Simulation summary

| formula | case | theory | weight of Te-centered 5p orbitals in the vertical-ionization hole orbital [%] | rms radius of the orbital vacated by ionization without geometry relaxation [Å] |
|---|---|---|---|---|
| gaseous TeH(NMe2) | name: (dimethylamido)hydridotellurium | ωB97M-V//ωB97X-D3(BJ) | 97 | 1.6 |